Computed values

r2SCAN gives La2Al17 in R-3m a shear modulus μ of 30 GPa and a Young's modulus of 81 GPa. r2SCAN gives AgMg2GaTe4 in I-42m a calculated bandgap energy of 1.73 eV. r²SCAN+rVV10 predicts that SrGeSe2 in Cc has a volume per atom of 28.7 Å³/atom. r2SCAN predicts that Na2P2S6 in P21/m has a density ρ of 2.07 g/cm³, an energy above the convex hull of competing phases of -11 meV atom⁻¹ and a crystal binding energy relative to isolated atoms of 3.36 eV per atom.